First-principles data

According to HSE06, a regular Hf atom (as a self-trapping site) near the interface of La-doped HfO2/SiO2 on Si(001) (3.9 Å into the amorphous HfO2 from interface 2, the first interface of SiO2 with HfO2, at a site bonded to 5 O) (remark: one site in one model) has a spin-only total magnetic moment of the supercell, charge state 0 of 0.00 Bohr magnetons.

At the HSE06 level, a Si vacancy with 4 added H near the amorphous SiO$_2$/amorphous InGaZnO$_4$ interface (1.8 Å into the amorphous SiO2 from interface 1) (remark: one site in one model) shows a spin-only total magnetic moment of the supercell, charge state +2 of 0.00 Bohr magnetons.